Simulation summary

rhombohedral LaAlO3 (R-3c), Mg on Al's site next to Si on Al's site | HSE06 (remark: a level of Mg_Al–Si_Al may be missing; shallow levels aren't counted) | highest stable charge: 2 e | lowest stable charge: 0 e